crystal	symmetry	case	theory	remark	result
Ba1 La3	R3̄m	(112̄0) face, 11.2 Å film	AM05	-	electronic density of states near the Fermi level (within about 0.2 eV) 1.717 states/eV per atom
Hf2 P1 Se2	R3̄m	sheet, 1 layer	rVV10	-	electronic density of states near the Fermi level (within about 0.2 eV) 0.318 states/eV per atom
Au1 In4 Sb1	R3̄m	(112̄0) face, 4.6 Å film	PBEsol	doubtful	electronic density of states near the Fermi level (within about 0.2 eV) 0.419 states/eV per atom
Ba1 Ga1 Pd2	P6₃/mmc	(101̄0) face, 7.6 Å film	mBEEF	doubtful	electronic density of states near the Fermi level (within about 0.2 eV) 0.675 states/eV per atom
ScTi2Fe3	P4/mmm	(110) surface, 12.5 Å film	optPBE-vdW	-	electronic density of states near the Fermi level (within about 0.2 eV) 0.941 states/eV per atom; spin polarization near E_F -40.12 %; maximum atom-resolved spin moment 1.751 μ_B
Mg1 Se3 Y2	I4/mmm	(001) face, 8.6 Å film	PBEsol	-	electronic density of states near the Fermi level (within about 0.2 eV) 0.538 states/eV per atom
Cu1 La3	Imm2	(100) face, 3.6 Å film	r2SCAN	-	electronic density of states near the Fermi level (within about 0.2 eV) 1.305 states/eV per atom
Fe3Ga	-	(10-10) film, about 13 Å thick, with Co for the outermost Fe	BEEF-vdW	-	electronic density of states near the Fermi level (within about 0.2 eV) 0.678 states/eV per atom; spin polarization near E_F -38.63 %; maximum atom-resolved spin moment 2.322 μ_B
Cu1 Ge2 Sr2	C2/m	(010) face, 8.7 Å film	vdW-DF3-opt2	-	electronic density of states near the Fermi level (within about 0.2 eV) 0.609 states/eV per atom
PtCu3	P63/mmc	(0001) surface, 10.6 Å film	r2SCAN	doubtful	electronic density of states near the Fermi level (within about 0.2 eV) 0.395 states/eV per atom
WCr	Pm-3m	(110) surface, 8.5 Å film	HSE12	-	electronic density of states near the Fermi level (within about 0.2 eV) 0.472 states/eV per atom
C5 Ti6	C2/m	(110) face, 13.1 Å film	vdW-DF3-opt1	-	electronic density of states near the Fermi level (within about 0.2 eV) 0.440 states/eV per atom